First-principles data

HSE12s predicts that Ca$_{2}$AgIn (space group #225) has a density of states within about 0.2 eV of the Fermi energy of 0.535 states/eV per atom, an avg. Fermi velocity v$_{F}$ of 7.698 10⁵ m/s, a G$_{VRH}$ of 18.49 GPa, a Young's modulus (Voigt–Reuss–Hill average) of 47.20 GPa, an elastic tensor component C$_{11}$ of 45.87 GPa and an elastic tensor component C$_{12}$ of 29.81 GPa. HSE06 gives TaCu3 (space group P63/mmc) a density of states within about 0.2 eV of the Fermi energy of 0.614 states/eV per atom.